Simulation summary

With DFT-r2SCAN, we obtain for cleavage fracture on a (100) plane decorated with Cu_Mo substitutional defects in Mo (Im3̄m) (Cu coverage 2.52 atoms nm⁻² or 1 per 4 primitive 1×1 cells, no net cell charge, cleavage through a 1.58 Å interlayer gap) (remark: r2SCAN probably overstates the clean faces' magnetism) an unrelaxed cleavage energy at full separation of 6.696 J/m². With r2SCAN+rVV10, we obtain for mode I cleavage on (0001) in bismuth telluride Bi₂Te₃ (R3̄m) (tetradymite-type, separated at a 2.97 Å interlayer spacing, Te outermost on both halves) a rigid-body separation energy E_sep at a crack opening of 1.05 Å of 0.096 J/m², a rigid-body separation energy E_sep at a crack opening of 1.4 Å of 0.135 J/m², a rigid-body separation energy E_sep at a crack opening of 1.9 Å of 0.182 J/m², a rigid-body separation energy E_sep at a crack opening of 2.6 Å of 0.224 J/m², a rigid-body separation energy E_sep at a crack opening of 3.6 Å of 0.256 J/m² and an unrelaxed cleavage energy at full separation of 0.299 J/m². With DFT-r2SCAN, we obtain for mode I cleavage on (0001) in zinc oxide ZnO (P6₃mc) (w-structure, fracture between planes separated by 1.98 Å, exposing Zn on one side and O on the opposite side) (remark: may depend on the slab's thickness) an unrelaxed cleavage energy at full separation of 4.475 J/m². With DFT-r2SCAN, we obtain for mode I cleavage on (101) in platinum silicide PtSi (Pnma) (MnP-type, b < a < c, cleaved between atomic layers 0.78 Å apart, both faces Si-terminated) (remark: in r2SCAN the structure is unstable, or nearly so, even before it's strained) a rigid-body separation energy E_sep at a crack opening of 0.15 Å of 0.121 J/m², a rigid-body separation energy E_sep at a crack opening of 0.3 Å of 0.416 J/m², a rigid-body separation energy E_sep at a crack opening of 0.45 Å of 0.801 J/m², a rigid-body separation energy E_sep at a crack opening of 0.55 Å of 1.077 J/m², a rigid-body separation energy E_sep at a crack opening of 0.6 Å of 1.216 J/m² and a rigid-body separation energy E_sep at a crack opening of 0.8 Å of 1.746 J/m². With DFT-r2SCAN, we obtain for cleavage through a sheet of interstitial F in the (100) plane of Cu (Fm-3m) (3.92 F per nm² or 1 per 4 primitive cells of the plane, neutral cell, cut between atomic planes 1.79 Å apart) a rigid-body separation energy E_sep at a crack opening of 2.2 Å of 1.820 J/m² and an unrelaxed cleavage energy at full separation of 1.992 J/m². With DFT-PBEsol, we obtain for cleavage fracture on a (0001) plane decorated with Cr_Co substitutional defects in Co (P6₃/mmc) (Cr coverage 4.78 atoms nm⁻² or 1 per 4 primitive 1×1 cells, no net cell charge, cleavage through a 1.98 Å interlayer gap) a rigid-body separation energy E_sep at a crack opening of 2.2 Å of 4.923 J/m² and an unrelaxed cleavage energy at full separation of 5.318 J/m². Calculations on mode I cleavage on (0001) in hafnium sulfide HfS₂ (P3̄m1) (1T, cut between planes spaced 3.00 Å apart, S on both fracture faces) with r2SCAN+rVV10 yield a rigid-body separation energy E_sep at a crack opening of 1.05 Å of 0.129 J/m², a rigid-body separation energy E_sep at a crack opening of 1.4 Å of 0.169 J/m², a rigid-body separation energy E_sep at a crack opening of 1.9 Å of 0.211 J/m², a rigid-body separation energy E_sep at a crack opening of 2.6 Å of 0.247 J/m², a rigid-body separation energy E_sep at a crack opening of 3.6 Å of 0.274 J/m² and an unrelaxed cleavage energy at full separation of 0.314 J/m². Calculations on decohesion at a (111) layer of interstitial helium atoms in Ir (Fm3̄m) (He coverage 3.91 atoms nm⁻² or 1 per 4 primitive 1×1 cells, no net cell charge, cleavage through a 2.22 Å interlayer gap) with DFT-r2SCAN yield a rigid-body separation energy E_sep at a crack opening of 0.25 Å of 0.306 J/m², a rigid-body separation energy E_sep at a crack opening of 0.45 Å of 0.736 J/m², a rigid-body separation energy E_sep at a crack opening of 0.65 Å of 1.167 J/m², a rigid-body separation energy E_sep at a crack opening of 0.9 Å of 1.626 J/m², a rigid-body separation energy E_sep at a crack opening of 1.4 Å of 2.240 J/m² and a rigid-body separation energy E_sep at a crack opening of 2.2 Å of 2.679 J/m². Calculations on mode I cleavage on (011̄2) in SiO₂ (P3₁21) (α-quartz-type, split at a 0.23 Å interlayer spacing, exposing O on one half and Si on the other) with DFT-r2SCAN (remark: the indices depend on the axes' setting, which may be turned 180° about c from the usual one) yield a rigid-body separation energy E_sep at a crack opening of 0.15 Å of 0.238 J/m², a rigid-body separation energy E_sep at a crack opening of 0.3 Å of 0.805 J/m², a rigid-body separation energy E_sep at a crack opening of 0.45 Å of 1.537 J/m², a rigid-body separation energy E_sep at a crack opening of 0.6 Å of 2.332 J/m², a rigid-body separation energy E_sep at a crack opening of 0.8 Å of 3.380 J/m² and a rigid-body separation energy E_sep at a crack opening of 1.05 Å of 4.559 J/m². With DFT-r2SCAN, we obtain for mode I cleavage on (011̄2) in tantalum nitride TaN (P6̄m2) (structure type: WC, bulk layer spacing at the cut: 0.42 Å, terminations of the two faces: N/Ta) (remark: r2SCAN probably overstates the clean faces' magnetism) a rigid-body separation energy E_sep at a crack opening of 0.15 Å of 0.331 J/m², a rigid-body separation energy E_sep at a crack opening of 0.3 Å of 1.122 J/m², a rigid-body separation energy E_sep at a crack opening of 0.45 Å of 2.137 J/m², a rigid-body separation energy E_sep at a crack opening of 0.52 Å of 2.640 J/m², a rigid-body separation energy E_sep at a crack opening of 0.6 Å of 3.215 J/m² and a rigid-body separation energy E_sep at a crack opening of 0.8 Å of 4.566 J/m². With DFT-r2SCAN, we obtain for decohesion at a (111) layer of interstitial hydrogen atoms in Rh (Fm3̄m) (H coverage 5.33 atoms nm⁻² or 1 per 3 primitive 1×1 cells, no net cell charge, cleavage through a 2.19 Å interlayer gap) (remark: r2SCAN probably overstates the clean faces' magnetism) a rigid-body separation energy E_sep at a crack opening of 0.25 Å of 0.385 J/m², a rigid-body separation energy E_sep at a crack opening of 0.45 Å of 0.976 J/m², a rigid-body separation energy E_sep at a crack opening of 0.65 Å of 1.581 J/m², a rigid-body separation energy E_sep at a crack opening of 0.9 Å of 2.239 J/m², a rigid-body separation energy E_sep at a crack opening of 1.4 Å of 3.119 J/m² and a rigid-body separation energy E_sep at a crack opening of 2.2 Å of 3.713 J/m². With DFT-r2SCAN, we obtain for cleavage on the (100) plane of V (Im-3m) (cut between atomic planes 1.49 Å apart) (remark: r2SCAN probably overstates the clean faces' magnetism) a rigid-body separation energy E_sep at a crack opening of 1.05 Å of 2.313 J/m², a rigid-body separation energy E_sep at a crack opening of 1.4 Å of 3.145 J/m², a rigid-body separation energy E_sep at a crack opening of 1.9 Å of 4.017 J/m², a rigid-body separation energy E_sep at a crack opening of 2.6 Å of 4.693 J/m², a rigid-body separation energy E_sep at a crack opening of 3.6 Å of 5.086 J/m² and an unrelaxed cleavage energy at full separation of 5.243 J/m². With DFT-r2SCAN, we obtain for cleavage on the (10-10) plane of BN (P63mc) (wurtzite structure, cut between atomic planes 1.47 Å apart, with B and N outermost on both sides) a rigid-body separation energy E_sep at a crack opening of 0.15 Å of 0.482 J/m², a rigid-body separation energy E_sep at a crack opening of 0.3 Å of 1.527 J/m², a rigid-body separation energy E_sep at a crack opening of 0.41 Å of 2.420 J/m², a rigid-body separation energy E_sep at a crack opening of 0.45 Å of 2.749 J/m², a rigid-body separation energy E_sep at a crack opening of 0.6 Å of 3.941 J/m² and a rigid-body separation energy E_sep at a crack opening of 0.8 Å of 5.304 J/m². Calculations on mode I cleavage on (001) in zirconium silicide ZrSi₂ (Cmcm) (C49 structure, axes c < a < b, cut between atomic planes 1.83 Å apart, with Zr and Si outermost on both sides) with DFT-r2SCAN yield a rigid-body separation energy E_sep at a crack opening of 1.05 Å of 2.355 J/m², a rigid-body separation energy E_sep at a crack opening of 1.4 Å of 2.771 J/m², a rigid-body separation energy E_sep at a crack opening of 1.9 Å of 3.065 J/m², a rigid-body separation energy E_sep at a crack opening of 2.6 Å of 3.255 J/m², a rigid-body separation energy E_sep at a crack opening of 3.6 Å of 3.385 J/m² and an unrelaxed cleavage energy at full separation of 3.452 J/m².